Computed values

| formula | case | theory | remark | shortest Hf-O bond distance [Å] | max. Hf-O bond distance [Å] | r(Hf_surf–O_ads) [Å] |
|---|---|---|---|---|---|---|
| HfO$_{2}$ (amorphous, 6.7 surface OH per nm²) | surface Hf atom (bonded to 6 O, and to O of the adsorbate; 3.0 Å below the adsorbate-free surface's top heavy atom) beside intact adsorbed BuOH, adsorbate coverage of 0.84 per nm² | r2SCAN+rVV10 | one small patch, and a learned potential made the glass | 2.06 | 2.35 | 2.26 |